| compound | symmetry | case | functional | average volume per atom [Å3/atom] |
|---|---|---|---|---|
| AlBN2 | Pmc2_1 | - | WC | 8 |
| BaSrScNbO6 | Cm | -0.5% biaxial strain in the (001) plane | DFT-PBEsol | 13 |
| GaNi2Ti3 | P4/mmm | - | HISS | 14 |
| ordered In0.5Al0.5P | P-4m2 | - | hybrid DFT (HSE06) | 23 |
| TlNi2Pd | P4/mmm | - | BLYP | 16 |
| Fe2CaS4 | I4/m | - | DFT (r2SCAN) | 22 |
| ZrMg2N2 | P-3m1 | -2% uniaxial strain along [0001] | DFT (r2SCAN) | 13 |
| Mo5V | Cmmm | - | PET-OMat-S (machine-learned potential) | 15 |
| Zn3S2Se | I-4m2 | -1% biaxial strain in the (100) plane | PET-OMat-S (machine-learned potential) | 21 |
| Hg2Cd3MgS6 | P3m1 | +1.6% uniaxial strain along [11-20] | hybrid DFT (HSE06) | 25 |
| Na4AlInI6 | C2/m | - | AM05 | 36 |
| Nb2ZrHfGe2 | I4mm | - | hybrid DFT (HSE06) | 18 |
| Ga5InBN7 | R3m | - | hybrid DFT (HSE06) | 11 |
| ZrCa6Se8 | Fm-3m | at 4 GPa | DFT (r2SCAN) | 25 |
| AlB5N6 | P3m1 | - | PET-OMAD-S (machine-learned potential) | 7 |
| AgTlGeF6 | P312 | -4.5% biaxial strain in the (0001) plane | SevenNet-0 (machine-learned potential) | 19 |